Computed values

[r2SCAN] Zn₁₁Ce (I4₁/amd): mean Bader basin volume V_Bader of Ce = 21.7 Å3, mean Bader basin volume V_Bader of Zn = 15.0 Å3
[r2SCAN] MgB2O4 (Pbcn): mean Bader basin volume V_Bader of Mg = 5.2 Å3, mean Bader basin volume V_Bader of B = 1.4 Å3, mean Bader basin volume V_Bader of O = 15.0 Å3
[r2SCAN] MoW₂V (Fm-3m): mean Bader basin volume V_Bader of V = 10.1 Å3, mean Bader basin volume V_Bader of W = 17.6 Å3, mean Bader basin volume V_Bader of Mo = 15.2 Å3
[r2SCAN] Er₂Na₂B₂TeO₁₀ (P2₁/c): mean Bader basin volume V_Bader of Na = 8.7 Å3, mean Bader basin volume V_Bader of Er = 12.5 Å3, mean Bader basin volume V_Bader of B = 1.5 Å3, mean Bader basin volume V_Bader of Te = 8.4 Å3, mean Bader basin volume V_Bader of O = 14.7 Å3